Computed values

crystal	space group	method	result
Cu2RuSc4Zn	R-3m	r²SCAN	worst-axis ρ_0λ 14.5 ×10⁻¹⁶ Ω m²
Be2GeP4Sn	I-4	r²SCAN	effective mass of electrons in the (001) plane 0.31 m₀; electron effective mass m_e* along the c direction 1.1 m₀
SrZn2	Imma	r²SCAN	electronic DOS at the Fermi energy 0.52 per eV per atom
Mn2S8Ti3	C2/m	r²SCAN	stiffness coefficient c46 6.5 GPa
AuBa6NiPd2	R3	r²SCAN	ΔE_f -0.3 eV atom⁻¹
Co2MnTi3	P4/mmm	r²SCAN	magnetization 0.17 T; P(E_F) 46 %
CaCo3Si2	Imma	r²SCAN	magnetic moment 0.0 μB per atom
CdCrO4	Cmcm	r2SCAN shifted to the HSE06 gap	real part of the refractive index for E ∥ a at 589 nm 2.21; refractive index at 589 nm for light polarized along b 2.18; n_c(589 nm) 2.19
Ag2HgGeTeSe3	Cm	r2SCAN+rVV10	average atomic basin volume of silver from Bader analysis 23.3 Å³; average atomic basin volume of mercury from Bader analysis 27.6 Å³; average atomic basin volume of germanium from Bader analysis 17.4 Å³; average atomic basin volume of tellurium from Bader analysis 36.2 Å³; average atomic basin volume of selenium from Bader analysis 29.7 Å³
LiCaBiCl6	P-31c	r2SCAN+rVV10	ΔE_f -1.9 eV atom⁻¹
Sr2YBiCu2O7	Ima2	r2SCAN+U	cell volume per atom 14 Å3/atom
CrPdPt4	Pmmm	r²SCAN	N(E_F) with SOC 1.27 per eV per atom
ScPd6Zn	P4/mmm	r²SCAN	imaginary part of the interband dielectric function at 3 eV 17; imaginary part of the interband dielectric function at 5 eV 5.9
Al3Ti4	P6/mmm	r²SCAN	electronic DOS at the Fermi energy 0.51 per eV per atom
Al2Ca5Sb6	Pbam	r2SCAN+rVV10	c-axis hole effective mass 0.17 m₀; hole mass along the b-axis 1.2 m₀; a-axis hole mass m_h,a 5.9 m₀
Ga3Ni4Sr2	Cmce	r²SCAN	spectral width of the indefinite-permittivity range 0.00 eV; average interband ε₂ between 800 and 2500 nm 41
NbZn4	Imma	r²SCAN	bare Drude plasma energy 3.39 eV; lowest principal unscreened plasma frequency 2.75 eV; ħω of the lowest plasmon 15.05 eV; absorptance averaged over the solar spectrum in the opaque limit 48 %; visible light transmittance of a 10 nm film 27 %; spectral width of the indefinite-permittivity range 0.00 eV
Au2CsH6K3	P-3m1	r2SCAN shifted to the HSE06 gap	calculated E_onset − E_g 0.47 eV; absorption threshold for vertical transitions at α = 10 μm⁻¹ 3.60 eV; 589 nm absorption coefficient due to k-conserving transitions 0.00 per μm; ideal PCE at 0.5 μm absorber thickness (direct transitions only) 7.2 %
B4MoTh	Cmmm	r²SCAN	2p orbital population per B atom (occupied states) 2.4; centroid of the occupied B 2p PDOS (E_F = 0) -4.31 eV
Bi2Pd7Y	I4/mmm	r²SCAN	worst-axis ρ_0λ 24.8 ×10⁻¹⁶ Ω m²
ordered In0.75Ga0.25Sb	I-42m	r2SCAN+rVV10 shifted to the HSE06 gap	refractive index in the long-wavelength limit 3.80; high-frequency dielectric constant 14.4; refractive index n (λ = 589 nm) 4.50; long-wavelength Δn 0.013; birefringence at a wavelength of 589 nm 0.004; absorption threshold for vertical transitions at α = 1 μm⁻¹ 0.53 eV
BiNiTi3	P21/m	r²SCAN	magnitude of e²qQ/h at the Bi site 169 MHz; highest nuclear quadrupole resonance frequency of bismuth 27.7 MHz
CoCu2Ni5	I4/mmm	r²SCAN	3d orbital population per Co atom (occupied states) 7.7; centroid of the occupied Co 3d PDOS (E_F = 0) -3.33 eV; 3d orbital population per Ni atom (occupied states) 8.8; centroid of the occupied Ni 3d PDOS (E_F = 0) -2.24 eV; 3d orbital population per Cu atom (occupied states) 9.8; centroid of the occupied Cu 3d PDOS (E_F = 0) -2.95 eV
AlCaGe	P-6m2	r²SCAN	worst-axis ρ_0λ 25.3 ×10⁻¹⁶ Ω m²
MgO6Sr2Tc	Fm-3m	r²SCAN	calculated VBM-to-CBM gap of the insulating spin channel 1.84 eV
La2S7Th2	Imm2	r²SCAN	hole mass along the b-axis 0.36 m₀; a-axis hole mass m_h,a 0.69 m₀; c-axis hole effective mass 2.6 m₀
LaAu4Al8Si	P4mm	r²SCAN	colour parameter L* 72; redness (a*) 1; CIE b* -5; metric chroma C*_ab 5
AlGeW	Fdd2	r²SCAN	N(E_F) with SOC 0.45 per eV per atom
Br6Cs2Th	Fm-3m	r2SCAN+rVV10	V_zz(Cs) 0.00 ×10²¹ V/m²; V_zz(Th) 0.00 ×10²¹ V/m²; V_zz(Br) 2.13 ×10²¹ V/m²; quadrupole asymmetry parameter for bromine 0.00; magnitude of e²qQ/h at the Br site 15.9 MHz; highest nuclear quadrupole resonance frequency of bromine 7.96 MHz
C12H18O4	Cc	r2SCAN+rVV10	shear modulus G 6.3 GPa; elastic modulus 16.2 GPa; Poisson's coefficient ν 0.28; mass per unit volume 1.36 g/cm3; bulk modulus (K) 12.4 GPa; A^U 0.76
IrMn2Si	F-43m	r²SCAN	largest local spin moment inside an integration sphere 3.52 Bohr magnetons
Lu2Te3	Fddd	r2SCAN+rVV10	electron band mass 0.31 m₀